Simulation summary

Crystal & Symmetry & Method & Result \\
\hline
Zr4C2BiSb & P-6m2 & DFT-r2SCAN & imaginary part of the dielectric constant due to interband transitions at 3 eV 12; imaginary part of the dielectric constant due to interband transitions at 5 eV 11 \\
Zr4Ru5Ga & P4/mmm & DFT-r2SCAN & ΔH_f -0.7 eV/atom \\
ordered K0.5Li0.5ZnCl3 & C2/c & DFT-r2SCAN & band gap E_g neglecting spin-orbit coupling (r2SCAN) 4.86 eV \\
Nb5As3 & Pnma & DFT-r2SCAN & ε_1 at 633 nm 0.33; ε_2 at 633 nm 22 \\
MnC6H2O4N2·2H2O & P-1 & r2SCAN+rVV10 & largest local spin moment inside an integration sphere 4.20 Bohr magnetons \\
ordered TiSe1.5S0.5 & Pm & r2SCAN+rVV10 & single-crystal elastic constant C11 125 GPa; single-crystal elastic constant C12 27.7 GPa; single-crystal elastic constant C13 11.6 GPa; single-crystal elastic constant C22 124 GPa; single-crystal elastic constant C23 12.0 GPa; single-crystal elastic constant C33 39.0 GPa \\
InSnSe & I4/mmm & r2SCAN+rVV10 & imaginary part of the dielectric constant due to interband transitions at 3 eV 14; imaginary part of the dielectric constant due to interband transitions at 5 eV 5.6 \\
Tl2Ni(SO4)2·6H2O & P21/c & r2SCAN+U & electron effective mass 7.00 mₑ \\
NpCl2F2 & P-1 & DFT-HSE06 & calculated E_g^dir 3.34 eV \\
SrCO3 & C2/m & DFT-HSE06 & calculated E_gap 6.2 eV \\
Sc2NiSi2 & P4/mbm & DFT-HSE06 & calculated E_gap 0.0 eV \\
Ba2RhPd3In4 & P-4m2 & DFT-r2SCAN & plasma energy ħω_p 3.86 eV; root mean square (RMS) electron velocity on the Fermi surface 4.41 ×10⁵ m/s; product of resistivity and mean free path 16.6 ×10⁻¹⁶ Ω m²; ω_p,min 2.77 eV; max. plasma freq. 4.30 eV; best-axis ρλ 12.8 ×10⁻¹⁶ Ω m² \\
Zr2RhGe2 & P4/mbm & DFT-r2SCAN & absorptive part ε_2 of the interband dielectric function averaged from 800 to 2500 nm 25 \\
Ba2NbO4 & I4/mmm & DFT-r2SCAN & magnetic moment 0.0 Bohr magnetons per atom \\
BaAg2Sb2 & P4/nmm & r2SCAN+rVV10 & imaginary part of the dielectric constant due to interband transitions at 0.5 eV 31; imaginary part of the dielectric constant due to interband transitions at 0.75 eV 18; imaginary part of the dielectric constant due to interband transitions at 1 eV 8.4; imaginary part of the dielectric constant due to interband transitions at 1.25 eV 4.9; imaginary part of the dielectric constant due to interband transitions at 1.5 eV 3.7; imaginary part of the dielectric constant due to interband transitions at 2 eV 10 \\
MgZnIn & P63/mmc & DFT-r2SCAN & magnitude of the In quadrupole coupling constant 263 MHz; highest In NQR frequency 43.8 MHz \\
BaYCuSi3 & Fmmm & DFT-r2SCAN & density of electronic states at ε_F 0.46 per eV per atom \\
C16H14O4 & Cc & r2SCAN+rVV10 & energy above the hull (EAH) 235 meV atom⁻¹; E_coh 5.12 eV/atom; D_calc 1.47 g/cc \\
AgBi(SO4)2 & R-3 & r2SCAN shifted to the HSE06 gap & RI (long-wavelength limit) 1.84; high-frequency relative permittivity 3.38; refractive index at 589 nm 1.87; optical birefringence (λ → ∞) 0.017; birefringence (λ = 589 nm) 0.019; Abbe number (ν_d) 43 \\
Ag2BeGeS4 & I-4 & DFT-r2SCAN & per-atom electron population of the occupied Ag(4d) states 9.8; occupied Ag 4d band center relative to the valence band maximum -2.89 eV; per-atom electron population of the occupied Ge(4s) states 1.2; occupied Ge 4s band center relative to the valence band maximum -10.24 eV; per-atom electron population of the occupied Ge(4p) states 2.2; per-atom electron population of the occupied S(3p) states 4.7 \\
Ba4In3Sn & Pmm2 & DFT-r2SCAN & Fermi-level DOS projected onto Ba 5d orbitals (per eV per Ba atom) 0.47; Fermi-level DOS projected onto In 5s orbitals (per eV per In atom) 0.018; Fermi-level DOS projected onto In 5p orbitals (per eV per In atom) 0.81; Fermi-level DOS projected onto Sn 5s orbitals (per eV per Sn atom) 0.004; Fermi-level DOS projected onto Sn 5p orbitals (per eV per Sn atom) 0.25 \\
KV3F9 & Amm2 & r2SCAN+U & cell volume per atom 15 A^3/atom \\
ordered BaCd0.5Zn0.5AsF & P-4m2 & DFT-r2SCAN & in-plane (ab) electron effective mass 0.17 mₑ; effective mass of electrons along the crystallographic c axis 2.0 mₑ \\
PbU2Se5 & P21/c & r2SCAN+rVV10 & ΔH_f -1.3 eV/atom \\